Simulation summary

Q: What does PBE+D3 give for K3Na3Cu6As4 (Cm) (ε_biax = -0.75% in the (001) plane)?
A: The hole conductivity effective mass (directional harmonic mean) is 0.451 mₑ.

Task: estimate the GGA-PBE result for Cs4TiSnCl12 (P4/mmm) (remark: doubtful).
Answer: hole conductivity effective mass (directional harmonic mean) 3.113 mₑ